Simulation summary

Task: estimate the r²SCAN result for interstitial H near the interface of SiO2 on Si0.5Ge0.5(001) strained to Si (2.1 Å into the Si0.5Ge0.5 from interface 1, bonded to 2 Si at charge +1, bonded to 1 Si at charge -1) (remark: one site in one model; its depth differs with its charge; the same calculation in HSE06 missed its lab check).
Answer: transition level above valence band of Si0.5Ge0.5 (+1/-1) 0.09 eV

Q: What does ωB97M-V//ωB97X-D3(BJ) give for the gas-phase dissociation AlCl2(NiPr2)⁻ → AlCl(NiPr2)⁻ + Cl (remark: not checked against measurements)?
A: The dissociation energy at 0 K is 3.95 eV.